Simulation summary

MoPt (space group No. 123) by r²SCAN -> volumetric mass density 15.91 g/cm³, energy relative to competing phases 66 meV/atom, atomisation energy per atom 5.94 eV per atom, N(EF) 0.56 per eV per atom [lab value: MoPt (phase not stated): density = 15.7 g/cm³ (approximate)]
Li₃Ti₄O₈ (space group No. 166) by r²SCAN -> volumetric mass density 3.89 g/cm³, energy relative to competing phases 50 meV/atom, atomisation energy per atom 6.01 eV per atom, N(EF) 0.08 per eV per atom